Calculations on BiTlSBr2 (P21/m) with rev-vdW-DF2 yield a calculated direct band gap of 1.86 eV.
Calculations on AuCs6SbPo (Imm2) with HSE yield a calculated direct band gap of 1.02 eV.
With HSEsol, we obtain for Al2BaSe4 (I422) a calculated direct band gap of 4.16 eV, a volumetric mass density of 4.30 g/cm³ and an energy relative to the most stable decomposition products of 11 meV atom⁻¹. In experiments on Al2BaSe4 (P4/nnc), the density is 4.18 g/cm³ (directly measured density).
Calculations on VRhO4 (P2/c) with HSE yield a calculated direct band gap of 1.00 eV.
With HSE, we obtain for AgKS (Fddd) a calculated direct band gap of 2.88 eV.
With HSE, we obtain for TaBiRb2O6 (R-3m) a calculated direct band gap of 0.72 eV.
Calculations on VCsF4 (P4/mmm) with HSE yield a calculated direct band gap of 3.63 eV and a volumetric mass density of 4.15 g/cm³.
Calculations on LiAgCl2 (P63mc) with r2SCAN+rVV10 yield a calculated direct band gap of 3.44 eV.
Calculations on PtNa2Se2 (Cmc21) with HSE yield a calculated direct band gap of 2.39 eV.
With HSE, we obtain for CuLi2As (F-43m) a calculated direct band gap of 1.45 eV.
Calculations on FeLi3Se2I2 (P-4m2) with HSE yield a calculated direct band gap of 2.16 eV and a volumetric mass density of 3.75 g/cm³.
Calculations on GdBaRbH6 (P-62c) with r²SCAN yield a calculated direct band gap of 3.69 eV.